Simulation summary

1. B at the coincidence interface of Mo(110) with two sheets of graphene, most stable interstitial site, one solute atom per 1.12 nm², matched at 16:22 surface cells, rotated by 6.2°, graphene strained by -0.1% and -2.6%: r2SCAN+rVV10 (remark: not checked against measurements; an idealized interface, with no sites tried inside the graphene) E_seg relative to an interstitial site in bulk Mo (negative if bound) -2.15 eV
2. O at the coincidence interface of Mo(110) with N-terminated wurtzite AlN(000-1), most stable interstitial site that displaces no host atom, one solute atom per 0.84 nm², matched at 6:5 surface cells, rotated by 19.5°, AlN strained by 1.4% and -0.6%: r2SCAN (remark: not checked against measurements; an idealized interface, with no sites tried inside the AlN; a lower, rearranged form isn't counted) E_seg relative to an interstitial site in bulk Mo (negative if bound) -2.23 eV